Crystal, Space group, Theory, E_f [eV per atom]
lithium magnesium beryllium selenide Li₂Mg₄BeSe₆, I-4, HSEsol, -1.22